Computed values

compound  system  theory  remark  C_Q (e²qQ/h) of ¹¹⁵In [MHz]  quadrupolar asymmetry parameter η$_{Q}$
non-crystalline In-Zn oxide of metal composition In:Zn = 1:3  In atom (bonded to 5 O; to 6 O without the defect; 3.79 Å from the defect) at an O vacancy (charge 0; the missing O was bonded to 2 In and 2 Zn; nearest metals In at 1.5 Å, In at 2.0 Å, Zn at 2.5 Å, Zn at 2.9 Å and Zn at 3.0 Å)  r²SCAN  such values missed their lab check, which had only other elements; a learned potential made the glass; includes a lasting rearrangement of the glass  279  0.78